Computed values

Au1 Cu1 Pd2 Sn2 [P3m1], uniaxial [1-100] strain of +1%, laterally clamped | DFT (r2SCAN) | density of states within about 0.2 eV of the Fermi energy: 0.305 states/eV per atom | total energy per atom referenced to zero strain: 0.921 meV/atom | applied uniaxial stress (σ > 0 for tension): 1.663 GPa
Fe9 O10 [P-1] | DFT (r2SCAN) (remark: not the ground state) | density of states within about 0.4 eV of the Fermi energy: 0.308 states/eV per atom | DOS spin polarization near EF: -99.96 % | largest local spin magnetic moment μ_spin: 3.752 Bohr magnetons
Mo1 Ta3 W2 [Cmmm], ε_biax = +1% in the (100) plane | EAM (force field) | mean atomic volume: 16.9 Å³/atom
Al2 La1 O6 Y1 [Imm2] | LAK | mean atomic volume: 10.8 Å³/atom
Cu3AgPb2S4Se2 [P1] | PET-OMat-S (machine-learned potential) | frequency of the lowest Γ-point optical mode (negative values denote imaginary frequencies): 35.98 cm-1
Au1 Fe1 [R-3m], non-spin-polarized | DFT (LDA) (remark: doubtful: it includes the strain energy of another functional's geometry) | energy difference E − E(FM start): 548.8 meV per Fe atom
Ga1 In6 P2 Sb5 [R3m] | DFT (r2SCAN) | heat of formation: -0.20 eV atom⁻¹
KBaSb [F-43m] | DFT (PBEsol) (remark: without LO-TO splitting) | highest Γ-point phonon frequency: 117 cm-1
Ga4 S2 Se3 [C2/m] | PET-OMat-S (machine-learned potential) | Hill shear modulus: 17.06 GPa | E_Hill: 42.23 GPa | polycrystalline Poisson's ratio ν (Hill average): 0.238 | longitudinal wave speed cL in a polycrystal: 3.147 km/s | aggregate shear-wave velocity VS: 1.846 km/s | Debye temperature from elastic constants: 219.6 K
Al3 Ba2 In5 [P-4m2], under 0.5 GPa pressure | mTASK | calculated bandgap energy: 0.00 eV
Pd5ZnSb [P4/mmm] | DFT (PBEsol) | mean atomic volume: 16.1 Å³/atom
F6 Fe1 Pt1 [P-31c], non-spin-polarized | mBEEF | calculated bandgap energy: 0.41 eV
Ru2Ir9Co [P4/mmm], at 3 GPa | PBEsol+DMFT | largest local d moment surviving at long times in the paramagnet: 0.387 Bohr magnetons | largest instantaneous d-shell moment m_inst: 1.567 Bohr magnetons | quasiparticle mass enhancement factor m*/mb: 1.139
Ni3InSn2 [P6/mmm] | MACE-MPA-0 (machine-learned potential) | heat of formation: -0.22 eV atom⁻¹
Ca1 O6 Pd2 Sr1 [Amm2], -0.8% [010] uniaxial strain | LAK | direction-averaged hole mass mh (harmonic mean): 2.249 m_e
Cs2AgAuSe2 [P-6m2] | DFT (PBEsol) | D_calc: 6.501 g/cm³ | nearest-neighbor distance averaged over all atoms: 2.965 Å | length of lattice vector a: 4.488 Å | cell length c: 10.67 Å | average Se-site bond length (3 nearest neighbors): 2.591 Å